Calculated properties

[r2SCAN with HSE06 band edges] V contact to AlSb(001) (remark: this method failed a lab check: a barrier's change between two contacts on one III–V crystal; this method failed a lab check: a barrier's change between two nitrides or other such compounds on Si or Ge): electron barrier = 1.00 eV, hole barrier = 0.571 eV